First-principles data

With MACE-MPA-0 (machine-learned potential), we obtain for TiTaSi$_{2}$ (P4/mmm, no. 123) (remark: without LO-TO splitting) a highest phonon wavenumber at q = 0 (without LO–TO splitting) of 308 cm^-1.
With DFT (PBEsol), we obtain for Ga2PSb (P-4m2) a G$_{VRH}$ of 38.55 GPa, a Hill-averaged Young's modulus of 96.43 GPa, an elastic modulus C$_{11}$ of 122.5 GPa, an elastic modulus C$_{12}$ of 25.61 GPa, an elastic modulus C$_{13}$ of 45.39 GPa and an elastic modulus C$_{33}$ of 102.6 GPa.